Relaxed structures from a DFT study of Sc on Si's site at the C core of the 90° Shockley partial in SiC (F-43m)

They can include metastable forms and reference structures, such as a clean host or a free molecule. Learned potentials proposed many of the starting structures, and made any amorphous part.

The defect in the dipole's cell (C288ScSi287, charge -1), relaxed in r2SCAN:
576
Lattice="15.0888 -15.1411 0.0158 16.9147 15.1411 -0.0209 0 0 12.3218" pbc="T T T"
Si 17.465 -12.3 0.02
C 12.051 -10.415 0.01
C 17.409 -10.432 0.026
Si 19.152 -9.747 0.008
C 8.425 -7.882 0.024
C 19.174 -7.872 0.021
Si 15.626 -7.267 0.024
Si 20.924 -7.257 0.009
Si 10.221 -7.242 0.011
C 15.646 -5.36 0.004
C 20.935 -5.381 0.007
Si 22.703 -4.787 0.023
Si 6.6 -4.696 0.011
C 22.757 -2.9 0.024
C 27.847 -2.918 0.008
C 6.524 -2.806 0.006
C 12.193 -2.82 0.003
C 17.54 -2.841 0
Si 2.874 -2.197 0.011
Si 14.029 -2.177 0.011
C 2.616 -0.313 0.033
C 14.29 -0.294 0.011
Si 0.81 0.32 0.004
Si 6.051 0.359 0.017
C 16.276 2.219 -0.001
C 27.266 2.156 0.005
Si 18.078 2.845 -0.005
Si 29.044 2.831 -0.008
Si 12.823 2.903 0
C 18.151 4.736 0.001
C 23.542 4.681 0.03
C 12.867 4.768 0.005
Si 25.345 5.331 0.006
Si 14.629 5.38 0.002
Si 19.947 5.355 0.005
C 9.346 7.242 -0.004
C 14.637 7.257 0.005
C 19.963 7.253 0.003
Si 11.106 7.852 0.019
Si 16.4 7.889 0
Si 21.752 7.887 0.007
C 11.084 9.715 0.047
C 16.363 9.775 -0.004
C 21.729 9.788 -0.004
Si 12.829 10.355 0.006
Si 18.127 10.409 -0.007
C 18.03 12.296 -0.015
Si 14.472 12.908 -0.017
Si 10.915 0.502 0.137
Si 23.541 2.755 0.066
Si 24.525 -2.324 0.171
C 25.057 -0.501 0.607
Si 8.814 0.504 1.165
C 26.592 -0.494 1.317
C 9.407 -2.731 1.449
C 13.053 -12.935 1.546
Si 14.817 -12.294 1.549
C 14.74 -10.407 1.549
C 20.04 -10.374 1.534
C 11.124 -7.885 1.548
C 21.794 -7.885 1.543
Si 12.931 -7.254 1.545
Si 18.268 -7.256 1.546
C 12.965 -5.35 1.547
C 18.295 -5.37 1.544
C 7.546 -5.298 1.548
Si 20.068 -4.757 1.545
Si 9.367 -4.661 1.508
Si 14.774 -4.728 1.543
C 20.152 -2.87 1.54
C 14.877 -2.829 1.549
Si 11.338 -2.151 1.527
Si 16.696 -2.204 1.538
C 22.172 -0.382 1.489
C 16.936 -0.314 1.527
Si 18.76 0.311 1.498
Si 30.175 0.313 1.511
C 3.268 2.213 1.538
C 13.645 2.229 1.543
C 18.958 2.201 1.528
C 8.451 2.318 1.465
Si 20.792 2.804 1.534
Si 4.986 2.899 1.518
Si 10.201 2.948 1.524
Si 15.423 2.855 1.541
C 15.494 4.741 1.543
C 20.842 4.709 1.543
C 26.24 4.667 1.539
C 10.222 4.796 1.537
Si 6.703 5.4 1.509
Si 11.99 5.384 1.544
Si 17.273 5.37 1.541
C 17.289 7.261 1.541
Si 13.749 7.875 1.547
Si 19.068 7.891 1.54
C 13.716 9.751 1.549
C 19.039 9.786 1.536
Si 15.463 10.396 1.536
Si 20.82 10.43 1.535
C 15.372 12.28 1.524
Si 17.11 12.93 1.524
C 16.887 14.818 1.519
Si 11.131 -9.802 1.551
Si 16.513 -9.774 1.55
C 16.495 -7.886 1.571
Si 23.556 -7.295 1.552
Si 7.536 -7.231 1.562
C 23.548 -5.446 1.559
Si 25.295 -4.838 1.625
C 3.824 -2.816 1.555
Si 21.925 -2.274 1.553
Si 26.967 -2.329 1.555
Si 5.611 -2.147 1.568
C 5.339 -0.263 1.614
C 11.756 -0.296 1.59
Si 3.483 0.335 1.566
Si 13.498 0.339 1.562
Si 26.269 2.729 1.552
Si 22.65 5.328 1.568
C 11.992 7.246 1.555
C 22.659 7.252 1.551
C 25.266 -2.995 1.716
C 24.382 2.107 1.657
Si 23.92 0.232 1.869
C 9.091 -0.276 2.892
Si 8.6 -2.104 3.021
C 29.279 -0.336 3.011
Si 21.34 0.267 3.018
Si 27.403 0.266 2.964
Si 7.581 2.945 3.014
C 7.587 4.798 3.042
C 15.717 -12.929 3.089
Si 17.47 -12.292 3.092
C 12.05 -10.421 3.089
C 17.403 -10.41 3.087
Si 13.838 -9.78 3.088
Si 19.155 -9.764 3.081
C 8.436 -7.883 3.096
C 13.821 -7.885 3.086
C 19.143 -7.893 3.083
Si 15.611 -7.257 3.085
Si 20.904 -7.278 3.08
Si 10.235 -7.231 3.084
C 15.644 -5.362 3.084
C 20.908 -5.418 3.085
C 10.254 -5.301 3.071
Si 22.672 -4.847 3.092
Si 12.082 -4.704 3.087
Si 17.432 -4.738 3.083
Si 6.651 -4.638 3.094
C 22.679 -3.02 3.089
C 27.851 -2.903 3.102
C 12.163 -2.803 3.096
C 17.536 -2.846 3.08
C 6.645 -2.672 3.092
Si 2.866 -2.202 3.089
Si 14.024 -2.187 3.09
Si 19.325 -2.226 3.077
C 2.623 -0.316 3.087
C 14.294 -0.3 3.111
C 19.546 -0.335 3.056
Si 0.824 0.322 3.071
Si 10.863 0.348 3.091
Si 16.103 0.326 3.085
C 11.015 2.24 3.06
C 16.283 2.216 3.078
C 21.656 2.157 3.096
C 27.243 2.164 3.065
C 5.828 2.345 3.068
Si 18.084 2.842 3.073
Si 29.034 2.822 3.061
Si 12.787 2.862 3.076
C 12.845 4.741 3.083
C 18.156 4.736 3.078
C 23.542 4.681 3.129
Si 25.35 5.329 3.086
Si 9.347 5.399 3.073
Si 14.617 5.366 3.082
Si 19.953 5.358 3.082
C 14.629 7.247 3.085
C 9.35 7.252 3.082
C 19.971 7.264 3.08
Si 11.113 7.848 3.102
Si 16.395 7.884 3.081
Si 21.765 7.905 3.085
C 11.095 9.7 3.129
C 16.36 9.77 3.077
C 21.759 9.828 3.076
Si 12.829 10.359 3.094
Si 18.124 10.406 3.074
C 18.025 12.292 3.065
Si 14.467 12.918 3.056
Si 6.016 0.496 3.216
Si 23.531 2.757 3.186
Si 24.358 -2.348 3.267
C 23.845 -0.514 3.732
Si 8.107 0.509 4.252
C 22.305 -0.503 4.404
C 26.735 -0.38 4.548
C 13.038 -12.939 4.622
Si 14.811 -12.299 4.629
C 14.736 -10.41 4.629
C 20.039 -10.371 4.627
Si 11.149 -9.779 4.63
Si 16.511 -9.777 4.625
C 11.134 -7.872 4.622
C 16.492 -7.889 4.6
C 21.796 -7.883 4.615
Si 18.265 -7.26 4.62
Si 23.557 -7.285 4.635
Si 7.535 -7.233 4.634
Si 12.936 -7.249 4.628
C 12.971 -5.35 4.622
C 18.29 -5.377 4.624
C 23.55 -5.429 4.644
C 7.546 -5.302 4.632
Si 20.062 -4.77 4.623
Si 9.364 -4.663 4.623
Si 14.777 -4.728 4.627
C 20.137 -2.893 4.621
C 3.807 -2.835 4.624
C 14.884 -2.834 4.623
C 9.4 -2.734 4.619
Si 21.907 -2.33 4.611
Si 26.962 -2.272 4.632
Si 16.698 -2.204 4.622
Si 5.575 -2.148 4.629
C 16.939 -0.315 4.62
Si 3.421 0.327 4.644
Si 18.741 0.314 4.603
Si 30.154 0.311 4.571
Si 13.434 0.35 4.644
C 3.261 2.213 4.617
C 13.633 2.231 4.618
C 18.947 2.206 4.617
C 8.44 2.318 4.551
Si 20.773 2.819 4.621
Si 26.339 2.808 4.638
Si 4.982 2.904 4.618
Si 10.195 2.902 4.599
Si 15.421 2.851 4.616
C 15.491 4.739 4.621
C 20.835 4.72 4.627
C 26.276 4.711 4.622
C 10.218 4.768 4.609
Si 22.643 5.34 4.648
Si 6.704 5.398 4.592
Si 11.984 5.373 4.627
Si 17.272 5.367 4.619
C 11.99 7.238 4.639
C 17.287 7.257 4.62
C 22.655 7.258 4.628
Si 13.749 7.869 4.627
Si 19.067 7.886 4.62
C 13.718 9.742 4.628
C 19.035 9.779 4.614
Si 15.463 10.397 4.616
Si 20.814 10.42 4.614
C 15.37 12.285 4.602
Si 17.111 12.931 4.602
C 16.889 14.821 4.584
Si 25.304 -4.826 4.683
C 25.281 -2.974 4.739
Si 11.294 -2.153 4.651
C 5.165 -0.289 4.682
C 11.574 -0.266 4.694
C 24.556 2.141 4.741
Si 24.989 0.259 4.954
C 7.826 -0.286 5.963
Si 21.512 0.259 6.049
C 19.175 -7.872 6.145
Si 15.626 -7.266 6.148
C 10.267 -5.327 6.149
Si 8.32 -2.139 6.094
C 19.634 -0.336 6.102
C 29.361 -0.341 6.125
Si 16.091 0.33 6.15
Si 27.568 0.264 6.082
C 21.687 2.158 6.137
C 5.876 2.252 6.145
Si 7.588 2.933 6.103
C 7.582 4.788 6.128
Si 9.345 5.387 6.148
C 18.03 12.296 6.146
Si 14.472 12.908 6.143
C 15.709 -12.933 6.17
Si 17.465 -12.299 6.164
C 12.051 -10.415 6.172
C 17.409 -10.432 6.15
Si 13.839 -9.775 6.174
Si 19.153 -9.747 6.157
C 8.424 -7.882 6.17
C 13.821 -7.883 6.169
Si 20.924 -7.257 6.153
Si 10.222 -7.242 6.157
C 15.646 -5.36 6.167
C 20.935 -5.381 6.165
Si 22.703 -4.787 6.182
Si 6.6 -4.696 6.172
Si 12.093 -4.717 6.165
Si 17.433 -4.737 6.168
C 22.757 -2.9 6.184
C 27.847 -2.918 6.168
C 6.524 -2.806 6.167
C 12.192 -2.82 6.158
C 17.54 -2.841 6.162
Si 2.874 -2.197 6.172
Si 14.029 -2.177 6.155
Si 19.337 -2.222 6.154
C 2.616 -0.313 6.193
C 14.29 -0.294 6.157
Si 0.81 0.32 6.165
Si 6.051 0.359 6.178
C 16.276 2.219 6.157
C 27.266 2.157 6.166
C 11.072 2.348 6.154
Si 18.078 2.845 6.155
Si 23.54 2.756 6.226
Si 29.044 2.831 6.156
Si 12.823 2.903 6.16
C 18.151 4.736 6.161
C 23.542 4.681 6.188
C 12.867 4.768 6.166
Si 25.345 5.331 6.164
Si 14.629 5.381 6.163
Si 19.947 5.355 6.165
C 9.346 7.241 6.158
C 14.637 7.257 6.167
C 19.963 7.253 6.163
Si 11.106 7.852 6.181
Si 16.4 7.889 6.161
Si 21.752 7.887 6.167
C 11.084 9.715 6.208
C 16.363 9.775 6.157
C 21.729 9.788 6.157
Si 12.829 10.355 6.166
Si 18.127 10.409 6.154
Si 24.525 -2.324 6.331
Si 10.915 0.502 6.299
C 25.058 -0.501 6.767
Si 8.815 0.504 7.327
C 16.591 -7.955 7.542
C 26.591 -0.497 7.475
C 9.409 -2.733 7.609
C 22.174 -0.381 7.65
C 8.45 2.318 7.627
C 13.05 -12.941 7.708
Si 14.814 -12.293 7.712
C 14.737 -10.409 7.711
C 20.033 -10.37 7.691
Si 11.12 -9.809 7.713
Si 16.522 -9.78 7.683
C 11.086 -7.889 7.688
C 21.784 -7.883 7.698
Si 12.891 -7.271 7.711
Si 18.277 -7.263 7.68
Si 23.549 -7.294 7.711
Si 7.538 -7.232 7.718
C 12.967 -5.353 7.709
C 18.297 -5.367 7.704
C 23.546 -5.446 7.72
C 7.547 -5.299 7.708
Si 20.067 -4.756 7.706
Si 9.368 -4.663 7.669
Si 14.778 -4.689 7.708
C 20.156 -2.867 7.7
C 3.824 -2.816 7.716
C 14.868 -2.794 7.689
Si 21.927 -2.273 7.714
Si 26.967 -2.331 7.715
Si 11.341 -2.151 7.687
Si 16.697 -2.193 7.701
Si 5.611 -2.146 7.729
C 11.758 -0.297 7.75
C 16.936 -0.305 7.685
Si 3.481 0.341 7.725
Si 13.501 0.336 7.718
Si 18.762 0.315 7.659
Si 30.174 0.311 7.672
C 3.262 2.222 7.694
C 13.647 2.227 7.701
C 18.959 2.204 7.688
Si 26.264 2.724 7.713
Si 20.793 2.806 7.694
Si 4.982 2.903 7.677
Si 10.2 2.947 7.686
Si 15.424 2.854 7.701
C 15.494 4.741 7.703
C 20.843 4.71 7.703
C 26.231 4.661 7.698
C 10.221 4.796 7.699
Si 22.65 5.328 7.728
Si 6.697 5.402 7.668
Si 11.989 5.383 7.706
Si 17.274 5.37 7.702
C 11.991 7.245 7.718
C 17.289 7.261 7.702
C 22.66 7.252 7.71
Si 13.748 7.874 7.708
Si 19.069 7.891 7.701
C 13.715 9.75 7.71
C 19.04 9.786 7.697
Si 15.463 10.396 7.697
Si 20.821 10.43 7.696
C 15.371 12.279 7.685
Si 17.11 12.93 7.685
C 16.887 14.818 7.68
Si 25.293 -4.839 7.786
C 5.337 -0.26 7.775
C 24.379 2.106 7.816
C 25.266 -2.996 7.875
Si 23.921 0.231 8.029
C 9.094 -0.277 9.054
Si 27.397 0.258 9.124
C 15.715 -12.93 9.25
C 12.019 -10.461 9.25
C 17.397 -10.407 9.248
Si 13.794 -9.797 9.249
Si 19.146 -9.759 9.242
C 13.601 -7.971 9.247
C 19.136 -7.889 9.244
Si 20.895 -7.276 9.241
Si 10.224 -7.236 9.245
Sc 15.585 -7.248 9.246
C 20.908 -5.417 9.246
C 10.254 -5.304 9.232
C 15.662 -5.139 9.244
Si 12.086 -4.708 9.248
Si 17.436 -4.698 9.244
C 17.561 -2.81 9.241
Si 2.867 -2.199 9.25
Si 19.336 -2.209 9.238
Si 8.603 -2.105 9.182
C 2.623 -0.311 9.248
C 19.554 -0.323 9.217
C 29.277 -0.339 9.172
Si 0.823 0.323 9.232
Si 16.104 0.331 9.247
Si 21.344 0.272 9.179
C 27.229 2.148 9.225
C 11.016 2.239 9.221
C 16.284 2.219 9.239
C 5.823 2.349 9.229
Si 18.085 2.844 9.234
Si 29.018 2.803 9.221
Si 7.578 2.947 9.175
Si 12.789 2.858 9.237
C 12.847 4.739 9.244
C 18.157 4.738 9.239
C 7.582 4.801 9.203
Si 25.345 5.326 9.247
Si 9.343 5.399 9.234
Si 14.618 5.365 9.243
Si 19.954 5.359 9.243
C 14.629 7.246 9.246
C 9.343 7.252 9.243
C 19.974 7.264 9.241
Si 16.396 7.883 9.242
Si 21.768 7.904 9.246
C 16.36 9.77 9.238
C 21.761 9.828 9.236
Si 18.124 10.406 9.235
C 18.026 12.293 9.225
Si 14.466 12.916 9.217
Si 17.465 -12.285 9.254
C 8.428 -7.886 9.257
Si 22.67 -4.847 9.253
Si 6.652 -4.639 9.254
C 22.68 -3.02 9.25
C 27.849 -2.904 9.263
C 12.165 -2.803 9.257
C 6.646 -2.671 9.253
Si 14.026 -2.178 9.251
C 14.296 -0.293 9.272
Si 10.866 0.347 9.252
C 21.657 2.159 9.257
Si 23.529 2.757 9.346
C 23.539 4.68 9.29
Si 11.109 7.848 9.263
C 11.093 9.699 9.29
Si 12.828 10.358 9.255
Si 24.359 -2.349 9.428
Si 6.014 0.5 9.377
C 23.847 -0.515 9.891
Si 8.107 0.509 10.411
C 22.307 -0.502 10.565
C 26.734 -0.385 10.711
Si 30.153 0.308 10.732
C 8.44 2.319 10.71
C 16.889 14.821 10.745
C 13.035 -12.944 10.783
Si 14.808 -12.298 10.788
C 14.733 -10.413 10.789
C 20.032 -10.366 10.792
Si 11.138 -9.785 10.79
Si 16.52 -9.784 10.813
C 11.095 -7.876 10.804
C 21.785 -7.881 10.782
Si 12.896 -7.266 10.784
Si 18.273 -7.267 10.808
Si 23.55 -7.284 10.798
Si 7.537 -7.234 10.799
C 12.973 -5.353 10.782
C 18.292 -5.375 10.784
C 23.548 -5.429 10.806
C 7.547 -5.303 10.794
Si 20.061 -4.769 10.784
Si 25.302 -4.827 10.845
Si 9.365 -4.666 10.784
Si 14.781 -4.69 10.783
C 20.142 -2.891 10.782
C 3.807 -2.834 10.784
C 14.874 -2.798 10.804
C 9.402 -2.735 10.78
Si 21.909 -2.329 10.772
Si 26.961 -2.274 10.794
Si 11.298 -2.154 10.812
Si 16.699 -2.193 10.781
Si 5.575 -2.147 10.789
C 5.163 -0.286 10.843
C 16.939 -0.306 10.784
Si 3.419 0.332 10.807
Si 13.437 0.347 10.81
Si 18.743 0.319 10.764
C 3.256 2.222 10.783
C 13.635 2.229 10.782
C 18.947 2.209 10.779
Si 20.773 2.82 10.782
Si 26.333 2.803 10.798
Si 4.977 2.909 10.781
Si 10.194 2.901 10.759
Si 15.422 2.851 10.778
C 15.492 4.739 10.782
C 20.836 4.721 10.788
C 26.267 4.706 10.784
C 10.217 4.767 10.769
Si 22.643 5.34 10.81
Si 6.698 5.4 10.755
Si 11.983 5.372 10.786
Si 17.273 5.367 10.78
C 11.989 7.237 10.799
C 17.288 7.257 10.781
C 22.657 7.258 10.792
Si 13.748 7.868 10.788
Si 19.068 7.886 10.781
C 13.717 9.742 10.789
C 19.036 9.779 10.775
Si 15.463 10.397 10.777
Si 20.815 10.421 10.775
C 15.37 12.285 10.763
Si 17.11 12.931 10.763
C 25.28 -2.975 10.901
C 11.576 -0.267 10.855
C 24.552 2.139 10.904
C 16.587 -7.959 10.951
Si 24.988 0.257 11.116
C 7.826 -0.286 12.121
Si 21.512 0.258 12.209
Si 27.568 0.263 12.243
C 15.709 -12.933 12.332
Si 13.839 -9.775 12.327
C 13.821 -7.883 12.327
C 10.267 -5.327 12.314
Si 12.093 -4.717 12.32
Si 17.433 -4.737 12.321
Si 19.337 -2.222 12.312
Si 8.32 -2.139 12.254
C 19.634 -0.336 12.263
C 29.361 -0.341 12.288
Si 16.091 0.33 12.315
C 21.687 2.158 12.299
C 5.876 2.253 12.305
C 11.072 2.348 12.314
Si 7.588 2.933 12.262
C 7.582 4.788 12.288
Si 9.345 5.387 12.308
